Computed values

HSE06 hybrid DFT run on WS2 [#194], under uniaxial strain of +4.5% in the [1-100] direction finished: theoretical minimum direct band gap = 2.031 eV; vs lab value: unstrained WS2 (P63/mmc): smallest direct gap = 2.0 eV (300 K, A exciton transition energy, exciton binding not added)
HSE06 hybrid DFT run on ordered WSe1.5Te0.5 [#156] finished: theoretical minimum direct band gap = 1.627 eV
PBEsol0 run on trirutile-type Li2TiF6, same cell size and shape as Li2MnF6 finished: theoretical minimum direct band gap = 7.454 eV
HSE06@PBE run on YCl3 [#176] finished: theoretical minimum direct band gap = 5.448 eV
PBE0 run on LaCuOSe [P4/nmm], on the lattice of LaCuOTe finished: theoretical minimum direct band gap = 2.535 eV; vs lab value: unstrained LaCuOSe (P4/nmm): band gap = 2.8 eV (direct)
DFT (PBEsol) run on Na2Sn2O3 [#166] finished: theoretical minimum direct band gap = 1.485 eV
HSE06@PBE run on LiBaB3S6 [Cc], +2% biaxial strain in the (001) plane finished: theoretical minimum direct band gap = 4.014 eV
GW (G0W0 from PBE) run on Sc5InN6 [#123] finished: theoretical minimum direct band gap = 1.082 eV
PBEsol0 run on tetragonal perovskite PbTiO3, under uniaxial strain of +0.75% in the [110] direction finished: theoretical minimum direct band gap = 4.564 eV
HSE06 hybrid DFT run on ordered Al0.5In0.5CuO2 [#164] finished: theoretical minimum direct band gap = 3.353 eV
HSE06@PBE run on Zn2SnGeO6 [R3], +3% uniaxial strain along [0001], other dimensions held finished: theoretical minimum direct band gap = 2.893 eV
WC run on TaVO5 [#107], same cell size and shape as TaNbO5 (remark: doubtful: the gap is so narrow that the bands may be crossed or inverted) finished: theoretical minimum direct band gap = 0.037 eV